* Os (space group P63/mmc), Ru on Os's site: DFT-r2SCAN Bader charge on Ru 0.11 e, magnetic moment on the Ru atom 0.0 Bohr magnetons, defect relaxation volume -0.5 Å^3, shortest ruthenium-osmium distance 2.67 Å
* Ru(0001), with a full layer of H in fcc hollows, surface Ru atom (bonded to H and 9 Ru, and to O of the adsorbate; level with the adsorbate-free surface's top heavy atom; one of 3 alike) beside adsorbed atomic O, coverage 0.99 per nm²: r²SCAN on r²SCAN+rVV10 geometries (remark: at best metastable, as a reacted form is lower; a bond of the surface opens) atoms-in-molecules (AIM) charge on Ru in the ground state 0.34 e, final-state partial charge on Ru from Bader analysis, including the charge of the core hole 0.01 e
* interstitially incorporated Ru in amorphous AlN, q = 0, cell-to-cell mean: DFT-r2SCAN (remark: a learned potential made the glass; charge or spin leaves the guest in some cells) Ru Bader charge, transition-state configuration of migration -0.31 e, transition-state total magnetic moment for migration 1.3 Bohr magnetons, nearest-neighbor distance of Ru at the transition state of migration 2.12 Å, saddle-point strain energy of the amorphous network during migration 2.97 eV
* interstitially incorporated Ru in amorphous Ta4N, relaxation started from the biggest holes in the network, averaged over sites: DFT-r2SCAN (remark: a learned potential made the glass) Bader partial charge of ruthenium at rest, not at the saddle point -1.52 e, Bader volume of Ru at rest 19.5 Å^3, magnetic moment of Ru at its equilibrium site 0.0 Bohr magnetons, dNN of Ru at its relaxed site 2.44 Å
* pristine Co(0001), Ru atom (in C8H10O2Ru; bonded to 6 C, and to 2 Co of the surface) of the adsorbed product of the step Ru(dmbd)(CO)3 → Ru(dmbd)(CO)2* + CO* (dmbd = 2,3-dimethylbutadiene), surface concentration Γ = 1.19 nm⁻²: r²SCAN on r²SCAN+rVV10 geometries (remark: the product may have lower forms) atoms-in-molecules (AIM) charge on Ru in the ground state 0.46 e, final-state partial charge on Ru from Bader analysis, including the charge of the core hole 0.11 e, change in adsorbate Bader electron population from the ground state to the core-hole state (overestimates electron transfer) 1.00
* Ru interstitial in amorphous SiBCN with an H content of 8%, defect charge 0, energetically preferred site of each cell, arithmetic mean over cells: DFT-r2SCAN (remark: the glass is a bond-switching model; the guest binds to a flaw of the glass in some cells) Bader charge of Ru -0.20 e, M_tot 0 Bohr magnetons
* Ta (space group Im-3m, no. 229), vacancy-mediated Ru diffusion, substitutional on the Ta site, paired with V_Ta: DFT-r2SCAN ruthenium Bader net charge in the minimum-energy state -1.56 e, local magnetic moment on Ru in the most stable configuration 0.0 Bohr magnetons, defect relaxation volume in the ground state -13.3 Å^3, closest Ru-Ta contact in the lowest-energy structure 2.78 Å
* Rh (space group Fm-3m, no. 225), ruthenium on the rhodium sublattice at the γus configuration for (111) slip by 1/6[11-2]: DFT-r2SCAN Bader charge of Ru at the site nearest the fault plane 0.23 e, dNN(Ru), site closest to fault plane 2.629 Å, Q_Bader(Ru), far from the fault 0.24 e, nearest-neighbor distance of Ru far from the fault 2.673 Å, relaxation volume at a bulk-like site far from the fault plane -0.3 Å^3
* interstitial Ru atom in organosilicate glass (SiCOH) with CH3:Si = 1:1, q = 0, cell-to-cell mean: DFT-r2SCAN (remark: the glass is a bond-switching model) Bader charge of Ru at the start of migration 0.10 e, net magnetic moment (spin) before the hop 0 Bohr magnetons, NN distance of Ru (initial state, IS, of the migration path) 1.55 Å, strain energy of the glass in the initial state of migration 7.27 eV
* pristine (0001) facet of α-phase Al2O3, Ru atom (bonded to 10 C, and to Al of the surface) of intact adsorbed RuCp2, surface concentration Γ = 0.73 nm⁻²: r²SCAN on r²SCAN+rVV10 geometries atoms-in-molecules (AIM) charge on Ru in the ground state 0.35 e, final-state partial charge on Ru from Bader analysis, including the charge of the core hole 0.18 e, change in adsorbate Bader electron population from the ground state to the core-hole state (overestimates electron transfer) 0.11
* single Ru atom on suspended pristine single-layer h-BN, 4% biaxial tension applied, as adsorbed: r²SCAN+rVV10 Bader charge of Ru 0.26 e, site-projected moment of Ru (Hirshfeld scheme) 1.85 Bohr magnetons, M_tot 2 Bohr magnetons, r_min(Ru–B) 2.27 Å, r_min(Ru–N) 2.34 Å
* IrO2 (space group P42/mnm, no. 136), vacancy-mediated Ru diffusion, substitutional on the Ir site, paired with V_Ir: DFT-r2SCAN q_Bader(Ru) at the transition state 1.95 e, local magnetic moment on Ru in the transition state 0.26 Bohr magnetons, saddle-point relaxation volume 3.3 Å^3, minimum Ru-O distance at the transition state 1.79 Å